| Crystal | Symmetry | Theory | Theoretical E_g [eV] |
|---|---|---|---|
| AgBi2Sc3Se8 | R3m | GGA-PBEsol | 1.1 |